With r2SCAN+SOC, we obtain for K₂CaCd₂Te₄ in C2/m, no. 12 an E_form of -1.1 eV atom⁻¹. Calculations on La2Au in Immm with r2SCAN meta-GGA yield an E_form of -0.5 eV atom⁻¹. Calculations on Sr₂AgAuAsPO₈ in Amm2, no. 38 with DFT (PBEsol) yield an E_form of -1.9 eV atom⁻¹. With optPBE-vdW, we obtain for NbMo₂C₂N in Amm2, no. 38 an E_form of -0.5 eV atom⁻¹.